First-principles data

| crystal | symmetry | case | theory | remark | result |
|---|---|---|---|---|---|
| H⁺ dissociation from aqueous [ZnCl3(H2O)]⁻ to form [ZnCl3(OH)]²⁻ | - | - | r²SCAN-D4/SMD//B3LYP-D4 with 12 explicit outer waters | the same calculation in ωB97M-V/SMD missed its lab check; the method's mean absolute error on like measurements is 2.6 log units | negative base-10 logarithm of the acid dissociation constant at 25 °C 7.0 |
| gaseous HfI(NMe2) | - | name: (dimethylamido)iodohafnium | CCSD(T)//ωB97X-D3(BJ) | not checked against measurements; probably a little low, as the bonds to iodine come out too short | vertical electron affinity 0.52 eV |
| amorphous In-Ga-Zn oxide (In:Ga:Zn = 5:1:6) | - | O atom (bonded to 1 In and 2 Zn; 3.80 Å from the defect) at interstitial H (charge -1; as H on metal; nearest metals Zn at 1.6 Å, In at 2.0 Å, Zn at 3.0 Å, Ga at 3.1 Å and Zn at 3.2 Å) | HSE06 on r²SCAN geometries | such values missed their lab check; a learned potential made the glass; usually not the lowest form at this charge | ¹⁷O quadrupolar coupling constant C_Q -3.61 MHz |
| amorphous Al2O3 with 7.2 OH per nm² | - | MoO2Cl2 adsorbed on a full inhibitor layer of isopropanol (bound by iPrOH + OH* → C3H7O* + H2O; 3.6 per nm²), 1.11 nm² cell | rev-vdW-DF2//r²SCAN+rVV10 | not checked against measurements; one patch of a glass that a learned potential made; the slab has a lower form | adsorption energy for molecular (undissociated) adsorption, negative if favorable -0.31 eV |
| Ru | P6_3/mmc, No. 194 | H-H pair (interstitial H), 96-site supercell, 4.25 Å apart, sharing no host neighbours, each H beside 6 Ru | PBEsol on rescaled r²SCAN geometries | not checked against measurements | binding energy E_b (positive values indicate an attractive interaction) 0.005 eV |
| the reaction AlF3* → AlF2* + F* on Al-terminated γ-TiAl(110) | - | - | optB88-vdW//rev-vdW-DF2 | the same calculation in rev-vdW-DF2 missed its lab check | reaction barrier measured from the adsorbed reactant 0.72 eV; transition-state energy referenced to the vapour-phase reactant -1.49 eV |
| 3C-CSi | F-43m, No. 216 | interstitial C, 3C polytype, charge 0, spin 1, about D2d symmetry, nucleus: C with 4 Si at 1.85 to 1.90 Å, 2.75 Å from the atom with the most spin, mean of 8 alike | HSE06 hybrid DFT | - | A_iso(¹³C) 11.6 MHz; b(¹³C) (where A∥ = a + 2b) 1.65 MHz; spin density integrated over the atom's Voronoi cell 0.030 electrons; s contribution to the site's PAW-sphere spin magnetisation 0.004 electrons; integrated p spin density inside the atomic PAW sphere 0.013 electrons |
| gaseous MoCl2I | - | name: dichloroiodomolybdenum | ωB97X-D3(BJ) | - | harmonic frequency ω_1 (of 6 modes, lowest first) 56 cm^-1; harmonic frequency ω_2 (of 6 modes, lowest first) 73 cm^-1; harmonic frequency ω_3 (of 6 modes, lowest first) 92 cm^-1; harmonic frequency ω_4 (of 6 modes, lowest first) 256 cm^-1; harmonic frequency ω_5 (of 6 modes, lowest first) 422 cm^-1; harmonic frequency ω_6 (of 6 modes, lowest first) 454 cm^-1 |